{"formula": "amorphous Ga-Zn oxide (Ga:Zn = 2:1)", "case": "Ga atom (bonded to 4 O; 3.87 Å from the defect) at an O vacancy (charge 0; the missing O was bonded to 3 Ga; nearest metals Ga at 1.4 Å, Ga at 1.6 Å, Ga at 2.0 Å, Zn at 3.4 Å and Ga at 3.5 Å)", "xc": "DFT-r2SCAN", "remark": "not checked against measurements; a learned potential made the glass; with the core hole its sign may differ", "initial-state contribution to the Ga 1s binding energy shift from the average over Ga atoms in the defect-free film [eV]": -0.38, "Ga 1s binding energy shift in the initial-state approximation, relative to the same atom without the defect [eV]": -0.16}